DFT results

Q: What does DFT-r2SCAN give for the Hf_Al-Si_Al complex in α-aluminum(III) oxide (space group R-3c, #167) (charge -2)?
A: The mean QTAIM charge q(O) of 3 atoms 2.0 Å from the centre of the defect is -1.51 e, the mean QTAIM charge q(O) of 3 atoms 2.5 Å from the centre of the defect is -1.69 e, the mean QTAIM charge q(Al) of 3 atoms 3.2 Å from the centre of the defect is 2.50 e, the mean QTAIM charge q(O) of 3 atoms 3.3 Å from the centre of the defect is -1.61 e, the QTAIM charge of a single Al atom 3.7 Å away from the defect centre is 2.38 e and the QTAIM charge of a single O atom 4.2 Å away from the defect centre is -1.69 e.

Q: What does r2SCAN on r2SCAN+rVV10 geometries give for a surface O atom (bonded to Si, and to Zn of the adsorbate; level with the adsorbate-free surface's top heavy atom) beside the adsorbed product of the step O-H* + ZnEt2 → O-ZnEt* + C2H6 on Si0.5Ge0.5(100), with OH on each dimer's Si and H on its Ge, on alternate sides of the row (coverage 0.82 per nm²) (remark: one random arrangement of the alloy; the product may have lower forms)?
A: The Bader effective charge of oxygen in the ground state is -1.46 e and the Bader charge on O in the core-hole state, including the charge of the hole is -0.86 e.

Task: estimate the r2SCAN on r2SCAN+rVV10 geometries result for an O atom (in C2F3O2; bonded to C, and to Y of the surface) of the adsorbed product of the step OH* + CF3COOH → O2CCF3* + H2O on hydroxylated bixbyite Y2O3(111), with 3.1 bridging OH per nm² (coverage 0.52 per nm²) (remark: the product may have lower forms; less sure, as electrons probably drifted into a level that the hole pulls down).
Answer: Bader charge on O in the core-hole state, including the charge of the hole -0.71 e and change in adsorbate Bader electron population from the ground state to the core-hole state (overestimates electron transfer) 0.25

Q: What does DFT-r2SCAN give for the Y_Zr-V_O complex in zircon-type ZrSiO4 (charge -1) (remark: the vacancy's electrons may be shared out unevenly)?
A: The QTAIM charge of a single O atom 2.2 Å away from the defect centre is -1.52 e, the QTAIM charge of a single Si atom 2.4 Å away from the defect centre is 1.86 e, the mean QTAIM charge q(O) of 2 atoms 2.4 Å from the centre of the defect is -1.51 e, the mean QTAIM charge q(O) of 2 atoms 2.5 Å from the centre of the defect is -1.51 e, the QTAIM charge of a single Zr atom 2.9 Å away from the defect centre is 2.64 e and the QTAIM charge of a single Si atom 3.0 Å away from the defect centre is 3.19 e.

Q: What does r2SCAN on r2SCAN+rVV10 geometries give for a surface O atom (bonded to H and 2 Hf; 0.5 Å below the adsorbate-free surface's top heavy atom) beside reacted HCl (split into Cl (on Hf) and H (on O)) on bare a-HfO2 (coverage 0.84 per nm²) (remark: one small patch, and a learned potential made the glass; other products may be lower)?
A: The Bader effective charge of oxygen in the ground state is -1.33 e and the Bader charge on O in the core-hole state, including the charge of the hole is -0.81 e.

Q: What does r2SCAN on r2SCAN+rVV10 geometries give for an O atom (bonded to H and C, and to Ga of the surface; donating an H bond to O) of intact adsorbed EtOH on bare (010) face of beta-Ga2O3 (coverage 0.73 per nm²) (remark: the surface is metastable, as it has a lower form)?
A: The Bader effective charge of oxygen in the ground state is -1.23 e, the Bader charge on O in the core-hole state, including the charge of the hole is -0.74 e and the change in adsorbate Bader electron population from the ground state to the core-hole state (overestimates electron transfer) is 0.25.

Q: What does DFT-r2SCAN give for Ag on Zn's site next to a vacancy of Zn in wurtzite ZnO (space group P63mc) (charge -1, atom: O with 3 Zn at 1.88 to 1.89 Å, 2.2 Å from the defect)?
A: The ground-state partial charge on oxygen from Bader analysis is -1.24 e and the defect-induced change in the Bader charge on oxygen is 0.03 e.

Q: What does r2SCAN on r2SCAN+rVV10 geometries give for an O atom (in C9H21O3Ti; bonded to C and Ti, and to Zr of the surface; one of 2 alike) of reacted Ti(OiPr)4 (split into C9H21O3Ti (on O and Zr) and C3H7O (on Zr)) on bare, unpassivated (-111) surface of the monoclinic polymorph of ZrO2 (coverage 0.56 per nm²) (remark: other products may be lower)?
A: The Bader effective charge of oxygen in the ground state is -1.20 e, the Bader charge on O in the core-hole state, including the charge of the hole is -0.73 e and the change in adsorbate Bader electron population from the ground state to the core-hole state (overestimates electron transfer) is 0.25.

Q: What does DFT-r2SCAN give for Hf on La's site next to a vacancy of La in hexagonal La2O3 (space group P-3m1) (charge 0, on the O site with 4 La at 2.37 to 2.45 Å)?
A: The QTAIM charge of a single O atom 1.5 Å away from the defect centre is -0.77 e, the QTAIM charge of a single O atom 2.1 Å away from the defect centre is -1.37 e, the QTAIM charge of a single O atom 2.5 Å away from the defect centre is -1.38 e, the QTAIM charge of a single O atom 3.0 Å away from the defect centre is -0.77 e, the Bader charge on a single La atom at 3.0 Å from the defect centre, the lower of 2 distinct values there is 2.08 e and the La QTAIM charge (single atom, 3.0 Å from the defect centre, higher-valued of 2 site types there) is 2.14 e.

Task: estimate the r2SCAN on r2SCAN+rVV10 geometries result for an O atom (in C9H17N2O3Zr; bonded to H and O; donating an H bond to O) of the adsorbed product of the step O-Zr(C5H5)(NMe2)2* + O3 → O-Zr(C5H5)(NMe2)(NMeCH2-OOOH)* (earlier: ZrCp(NMe2)3 binds at O-H and loses NMe2 as HNMe2) on hydroxylated α-cristobalite SiO2(101) (single silanols, 4.9 OH/nm²) (coverage 0.61 per nm²) (remark: the product may have lower forms).
Answer: Bader effective charge of oxygen in the ground state -0.64 e

Q: What does r2SCAN on r2SCAN+rVV10 geometries give for an O atom (in C5HF6O2; bonded to C, and to In of the surface; one of 2 alike) of reacted hexafluoroacetylacetone (enol) (split into C5HF6O2 (on In) and H (on O)) on bixbyite-phase In2O3 (111) surface after fluorination (3.4 × 10¹⁴ bridging F atoms/cm²) (coverage 0.56 per nm²) (remark: other products may be lower)?
A: The Bader effective charge of oxygen in the ground state is -1.21 e, the Bader charge on O in the core-hole state, including the charge of the hole is -0.74 e, the change in adsorbate Bader electron population from the ground state to the core-hole state (overestimates electron transfer) is 0.19 and the max–min spread in initial-state O 1s chemical shifts among like atoms is 0.06 eV.

Q: What does DFT-r2SCAN give for Ga on Hf's site next to Sr on Hf's site in HfZrO4 (space group Pc) (polar orthorhombic phase, Hf and Zr in alternate (001) planes, charge -3, atom: O with 1 Ga at 1.89 Å, 1 Zr at 2.00 Å and 1 Sr at 2.35 Å, 1.9 Å from the defect)?
A: The ground-state partial charge on oxygen from Bader analysis is -1.31 e and the defect-induced change in the Bader charge on oxygen is 0.02 e.

Task: estimate the DFT-r2SCAN result for an O atom (bonded to 1 Hf at 2.06 Å, 2 Zr at 2.20 to 2.21 Å and 1 La at 2.59 Å; bonded to the added La; 3.7 Å into the orthorhombic Hf0.5Zr0.5O2 from the electrode's outer plane that the polarization points towards) at La on Hf's site (2.4 Å into the orthorhombic Hf0.5Zr0.5O2 from the electrode's outer plane that the polarization points towards) in a stack of Hf0.5Zr0.5O2 (orthorhombic) between two W(001) contacts (remark: one small model of the interface).
Answer: Bader atomic charge QB(O) in the electronic ground state -1.36 e and core-hole-induced increase in on-site electron occupation for bands within about 1 eV of EF 0.00

Q: What does DFT-r2SCAN give for an O atom (bonded to 1 Si at 1.61 Å and 1 Ru at 2.04 Å with an angle of 146°; 2.1 Å from the defect's centre; 2.0 Å into the amorphous SiO2 from the electrode's outer plane) at an O vacancy (3.8 Å into the amorphous SiO2 from the electrode's outer plane) in a stack of a-SiO2 between two Ru(0001) contacts (1.1 extra O/nm²) (remark: one small model of the interface)?
A: The Bader atomic charge QB(O) in the electronic ground state is -1.44 e and the core-hole-induced increase in on-site electron occupation for bands within about 1 eV of EF is -0.03.

Task: estimate the r2SCAN on r2SCAN+rVV10 geometries result for a surface O atom (bonded to 2 H and Al; donating an H bond to Cl, donating an H bond to O; level with the adsorbate-free surface's top heavy atom) beside intact adsorbed BCl3 on AlN(0001) slab with a mixed top termination of 75% Al–OH and 25% Al–H2O (coverage 1.00 per nm²) (remark: the slab has an unscreened polarization field; the surface is metastable, as it has a lower form; a bond of the surface opens).
Answer: Bader effective charge of oxygen in the ground state -1.46 e and Bader charge on O in the core-hole state, including the charge of the hole -0.88 e

Task: estimate the DFT-r2SCAN result for the Ga_Mg-Na_Mg complex in cubic magnesium monoxide (space group Fm-3m, #225) (charge 0).
Answer: mean QTAIM charge q(O) of 2 atoms 1.5 Å from the centre of the defect -1.56 e, mean QTAIM charge q(O) of 2 atoms 2.5 Å from the centre of the defect -1.59 e, mean QTAIM charge q(O) of 2 atoms 2.7 Å from the centre of the defect -1.65 e, mean QTAIM charge q(O) of 2 atoms 3.3 Å from the centre of the defect -1.60 e, mean QTAIM charge q(O) of 2 atoms 3.4 Å from the centre of the defect -1.65 e and mean QTAIM charge q(Mg) of 3 atoms 3.9 Å from the centre of the defect 1.67 e